With r2SCAN, we obtain for In2Cu4MnTi [P4/mmm] a CIELAB lightness L* of 74, an a* value of 0.00, a yellowness (b*) of -1 and a C* value in CIELAB color space of 1.

Calculations on Zn5AgPd2 [I4/mmm] with r2SCAN yield a CIELAB lightness L* of 90, an a* value of -4, a yellowness (b*) of 23 and a C* value in CIELAB color space of 23.

With r2SCAN, we obtain for Zn4Ni5 [I4/mmm] a CIELAB lightness L* of 82, an a* value of 2, a yellowness (b*) of 8 and a C* value in CIELAB color space of 8.

With r2SCAN, we obtain for Pt2MgO6 [P-31m] a CIELAB lightness L* of 48, an a* value of -4, a yellowness (b*) of -6 and a C* value in CIELAB color space of 7.